Computed values

Task: estimate the vdW-DF2 result for Zn4Li4AsP3 (Cm, #8).
Answer: electron effective mass 0.06 electron masses